Simulation summary

cleavage of the Ti–O bond by H2O2 (O–O bond retained) in water for the Ti(OH)2F-OTi(OH)3 cluster model of TiO2, 3 further explicit waters, etchant at 1 mol/L, a path on which the metal first binds the new group / r²SCAN-D4/SMD//B3LYP-D4 (remark: this method missed its lab check; includes the metal's uptake of water; the metal may hold too few waters; forms with a further bridge, which can be much lower, were left out) / ΔG(separated reactants → reactant complex) at 25 °C: -2.6 kJ mol⁻¹ / G_rel of the 1st TS (forming Ti–O bond, 25 °C, zero at separated reactants): 7.5 kJ mol⁻¹ / free energy of intermediate 1 (bond not yet cleaved, new ligand other than water bound to the metal) at 25 °C with respect to the separated reactants: -10.0 kJ mol⁻¹ / relative free energy of the second transition structure (H transfer) at 25 °C, with the sum of the isolated reactants set to zero: -7.8 kJ mol⁻¹ / relative Gibbs energy ΔG of INT2 (bond uncleaved, incoming non-water group bound to the metal, 25 °C, separated reactants as zero): -16.1 kJ mol⁻¹ / Gibbs free energy of the third intermediate (bond intact, new non-water ligand on the metal) relative to the separated reactants at 25 °C: -67.5 kJ mol⁻¹
oxidative attack of HO2⁻ on the Si–Si bond of the Si(SiH3)3–SiH3 cluster model of Si in water, 3 further explicit waters, etchant at 1 mol/L, multistep oxidation / PBE0-D3(BJ)/SMD//B3LYP-D4 (remark: this method missed its lab check; a structure keeps a stray imaginary mode) / ΔG(separated reactants → reactant complex) at 25 °C: 28.4 kJ mol⁻¹
aqueous cleavage of the Ti-N bond of Ti(NH2)3-NHTi(NH2)3 (a cluster model of a nitrogen-rich nitride of Ti) by acid hydrolysis with H3O⁺, 3 further explicit waters, etchant at 1 mol/L, hydrolysis / ωB97M-V/SMD//B3LYP-D4 (remark: this method missed its lab check; includes the metal's uptake of water; the metal may hold too few waters; forms with a further bridge, which can be much lower, were left out) / ΔG(separated reactants → reactant complex) at 25 °C: -437.7 kJ mol⁻¹ / relative Gibbs free energy of the Ti–N cleavage TS at 25 °C (separated reactants = 0): -387.4 kJ mol⁻¹ / ΔG of the product complex vs. separated reactants (25 °C): -423.6 kJ mol⁻¹
HF attack on SiHF2-H with Si–H cleavage in water, 3 further explicit waters, etchant at 1 mol/L, associative path / ωB97M-V/SMD//B3LYP-D4 (remark: this method missed its lab check) / ΔG(separated reactants → reactant complex) at 25 °C: 24.3 kJ mol⁻¹ / ΔG_TS1 vs. isolated reactants (Si–F bond making plus 2 H transfers, T = 25 °C): 26.7 kJ mol⁻¹ / free energy of the adduct intermediate relative to the isolated reactants at 25 °C: 7.8 kJ mol⁻¹ / G(TS2) − G(separated reactants) for the Si–H bond-breaking and H-transfer step at 25 °C: 55.8 kJ mol⁻¹ / ΔG of the product complex vs. separated reactants (25 °C): -78.9 kJ mol⁻¹
aqueous-phase reaction of F⁻ with Si(OH)3-SiH3 (Si cluster model) that breaks the Si-Si bond, 6 further explicit waters, etchant at 1 mol/L, associative path / r²SCAN-D4/SMD//B3LYP-D4 (remark: this method missed its lab check) / ΔG(separated reactants → reactant complex) at 25 °C: -5.1 kJ mol⁻¹ / G_rel of the 1st TS (forming Si–F bond, 25 °C, zero at separated reactants): 27.1 kJ mol⁻¹ / free energy of intermediate 1 (adduct) at 25 °C with respect to the separated reactants: 16.9 kJ mol⁻¹ / ΔG(TS2, Si–Si cleavage) vs. separated reactants at 25 °C: 43.9 kJ mol⁻¹ / Gibbs free energy of the second intermediate (bond cleaved, new group on the central atom) relative to the separated reactants at 25 °C: 7.8 kJ mol⁻¹ / G(TS3, H transfer) − G(isolated reactants) at 25 °C: 1.8 kJ mol⁻¹
Y–O bond rupture upon OH⁻ attack on the Y-silicate model compound Y(OH)2(H2O)-OSi(OH)3 in aqueous media, 3 further explicit waters, etchant at 1 mol/L, hydrolysis / ωB97M-V/SMD//B3LYP-D4 (remark: this method missed its lab check; includes the metal's uptake of water; the metal may hold too few waters; forms with a further bridge, which can be much lower, were left out) / ΔG(separated reactants → reactant complex) at 25 °C: -59.6 kJ mol⁻¹ / relative Gibbs free energy of the Y–O cleavage TS at 25 °C (separated reactants = 0): -22.4 kJ mol⁻¹ / ΔG of the product complex vs. separated reactants (25 °C): -23.9 kJ mol⁻¹
the aqueous oxidation of the Si-Si bond of SiH2(OH)-SiH2OH (a cluster model of silicon) by peracetic acid, 3 further explicit waters, etchant at 1 mol/L, multistep oxidation / r²SCAN-D4/SMD//B3LYP-D4 (remark: this method missed its lab check) / ΔG(separated reactants → reactant complex) at 25 °C: 13.4 kJ mol⁻¹ / ΔG_TS1 vs. isolated reactants (Si–O bond making plus 2 H transfers, T = 25 °C): 47.6 kJ mol⁻¹ / free energy of the adduct intermediate relative to the isolated reactants at 25 °C: 47.9 kJ mol⁻¹ / TS2 free energy at 25 °C referenced to infinitely separated reactants (Si-O bond making, Si-Si and O-O bond breaking): 37.4 kJ mol⁻¹ / ΔG of the product complex vs. separated reactants (25 °C): -553.2 kJ mol⁻¹
aqueous cleavage of the Zn-O bond of Zn(OH)(H2O)2-OSn(OH)3 (a cluster model of an oxide of In, Ga, Zn or Sn, such as IGZO or ITO) by H2O2 (keeping its O-O bond), 3 further explicit waters, etchant at 1 mol/L, a path on which the metal first binds the new group / ωB97M-V/C-PCM//B3LYP-D4 (remark: this method missed its lab check; includes the metal's uptake of water; the metal may hold too few waters; forms with a further bridge, which can be much lower, were left out) / ΔG(separated reactants → reactant complex) at 25 °C: -76.6 kJ mol⁻¹ / G_rel of the 1st TS (forming Zn–O bond, 25 °C, zero at separated reactants): -67.2 kJ mol⁻¹ / ΔG of the intermediate vs. separated reactants (bond intact, new ligand other than H2O on the metal, 25 °C): -64.1 kJ mol⁻¹ / Gibbs energy of the second transition state relative to the separated reactants (2 Zn-O bonds break, 25 °C): -57.2 kJ/mol / ΔG of the product complex vs. separated reactants (25 °C): -47.2 kJ mol⁻¹
H3PO4-assisted hydrolysis of the Si–N bond in the SiCN cluster model Si(CH2SiH3)(OH)2-NHSiH3 in aqueous solution, 3 further explicit waters, etchant at 1 mol/L, associative path / ωB97M-V/C-PCM//B3LYP-D4 (remark: this method missed its lab check) / ΔG(separated reactants → reactant complex) at 25 °C: 30.4 kJ mol⁻¹ / G_rel of the 1st TS (forming Si–O bond, 25 °C, zero at separated reactants): 45.5 kJ mol⁻¹ / free energy of intermediate 1 (adduct) at 25 °C with respect to the separated reactants: 34.2 kJ mol⁻¹ / ΔG(IM2) relative to isolated reactants (adduct, T = 25 °C): 24.7 kJ mol⁻¹ / free energy at 25 °C of the third activated complex (cleavage of the Si-N bond) with the separated reactants taken as zero: 26.1 kJ mol⁻¹ / ΔG of the product complex vs. separated reactants (25 °C): -31.8 kJ mol⁻¹
oxidation of the Ge-H bond in the SiGe cluster model Ge(SiH3)F2-H by aqueous peracetic acid, 3 further explicit waters, etchant at 1 mol/L, multistep oxidation / ωB97M-V/C-PCM//B3LYP-D4 (remark: this method missed its lab check) / ΔG(separated reactants → reactant complex) at 25 °C: 28.1 kJ mol⁻¹ / free energy of the adduct intermediate relative to the isolated reactants at 25 °C: 45.9 kJ mol⁻¹ / ΔG of the product complex vs. separated reactants (25 °C): -367.9 kJ mol⁻¹
the aqueous cleavage of the Si-N bond of Si(NH2)(OH)2-NH2 (a cluster model of silicon nitride) by HF with H3O⁺, 3 further explicit waters, etchant at 1 mol/L, its parts already together, associative path / r²SCAN-D4/SMD//B3LYP-D4 (remark: this method missed its lab check) / ΔG(separated reactants → reactant complex) at 25 °C: -27.7 kJ mol⁻¹ / G_rel of the 1st TS (forming Si–O bond, 25 °C, zero at separated reactants): -16.5 kJ mol⁻¹ / free energy of intermediate 1 (adduct) at 25 °C with respect to the separated reactants: -44.8 kJ mol⁻¹ / ΔG(TS2, 2 H transfers) vs. separated reactants at 25 °C: -37.6 kJ mol⁻¹ / ΔG(IM2) relative to isolated reactants (adduct, T = 25 °C): -94.9 kJ mol⁻¹ / TS3 free energy relative to infinitely separated reactants (Si–F bond-forming step with 3 H transfers, T = 25 °C): -49.3 kJ mol⁻¹
Si-N cleavage reaction in silicon nitride wet etching by aqueous H2PO4⁻ (model cluster Si(NHSiH3)2(OH)-NHSiH3), 3 further explicit waters, etchant at 1 mol/L, associative path / ωB97M-V/C-PCM//B3LYP-D4 (remark: this method missed its lab check) / ΔG(separated reactants → reactant complex) at 25 °C: 11.4 kJ mol⁻¹ / relative Gibbs energy of TS1 (Si-O bond forming and H transfer, 25 °C, separated reactants taken as zero): 55.2 kJ mol⁻¹ / free energy of intermediate 1 (adduct) at 25 °C with respect to the separated reactants: 35.1 kJ mol⁻¹ / ΔG(IM2) relative to isolated reactants (adduct, T = 25 °C): 24.9 kJ mol⁻¹ / Gibbs free energy of TS2 (Si–N bond cleavage) relative to the separated reactants at 25 °C: 26.6 kJ mol⁻¹ / ΔG of the product complex vs. separated reactants (25 °C): -27.6 kJ mol⁻¹